Calculated properties

With GGA-PBEsol, we obtain for a (112) slab of TiTa₃Si₂ (Cmmm) a surface energy of 2.76 J/m².
Calculations on a (101) slab of La₂RuN₃ (Immm) with r²SCAN yield a surface energy of 1.32 J/m².
With r²SCAN+rVV10, we obtain for the (101) surface of SiCl2 (Pnma) a surface energy of 0.09 J/m².
With r²SCAN, we obtain for a (211) slab of FeCoB (Ima2) a surface energy of 2.71 J/m².
Calculations on a (010) slab of PbPtCl₄ (Cmc2₁) with r²SCAN yield a surface energy of 0.10 J/m².
Calculations on the (111) surface of TaB (Cmcm) with GGA-PBEsol yield a surface energy of 3.52 J/m².
With r²SCAN, we obtain for a (202̄3) slab of Zr₂Mo₃C₅ (P6₃/mmc) a surface energy of 2.70 J/m².
Calculations on the (100) surface of ZnInAsSe3 (Pmn21) with r²SCAN+rVV10 yield a surface energy of 0.21 J/m².
With r²SCAN+rVV10, we obtain for a (201) slab of tantalum trisulfide (P2₁/m) a surface energy of 0.26 J/m².
Calculations on the (111) surface of Rb2BeH4 (Pnma) with r²SCAN yield a surface energy of 0.30 J/m².
Calculations on a (0001) slab of Sc₂ZrWRu₄ (R3̄m) with DFT-LDA yield a surface energy of 2.66 J/m².
Calculations on a (001) slab of CsGaC₉Te₂ (C2/m) with r²SCAN+rVV10 yield a surface energy of 0.13 J/m².